According to r²SCAN with semicore states, an In atom (bonded to 6 O at 2.07 to 2.56 Å) in amorphous In-Ga-Zn oxide (In:Ga:Zn = 10:1:1) (defect-free, quenched sample 5) (remark: such values missed their lab check, which had only other elements; a learned potential made the glass) has a quadrupole coupling constant C_Q of ¹¹⁵In of -209 MHz. According to rev-vdW-DF2, an ordered monolayer of the carboxylic acid C19H38O2 (R-COOH → RCOO* + ½ H2, R = octadecyl) on uncoated TiN(100) substrate (remark: not checked against measurements; a small difference, which magnifies errors) has a reaction energy per additional molecule as coverage goes from 3.20 to 3.74 nm⁻² (negative if favourable) of -4.5 eV and a reaction energy per additional molecule as coverage goes from 3.74 to 4.48 nm⁻² (negative if favourable) of -4.0 eV. At the G0W0@ωB97X-D3(BJ)//ωB97X-D3(BJ) level, gaseous SiCl3(OPh) (name: trichloro(phenoxy)silane) shows an ionization energy of occupied level 7, counted from the highest, degenerate levels grouped of 12.9 eV, an ionization energy of occupied level 8, counted from the highest, degenerate levels grouped of 12.9 eV, an ionization energy of occupied level 9, counted from the highest, degenerate levels grouped of 12.9 eV, an ionization energy of occupied level 10, counted from the highest, degenerate levels grouped of 13.2 eV, an ionization energy of occupied level 11, counted from the highest, degenerate levels grouped of 13.2 eV and an ionization energy of occupied level 12, counted from the highest, degenerate levels grouped of 14.4 eV. At the ωB97X-D3(BJ) level, the transition state for the gas-phase protolysis reaction GeH₃NH₂ + NH₃ → GeH₂(NH₂)₂ + H₂ (on the singlet surface) shows a length of the forming H–H bond of 1.20 Å and a MBO(H–H) for the bond being formed of 0.47.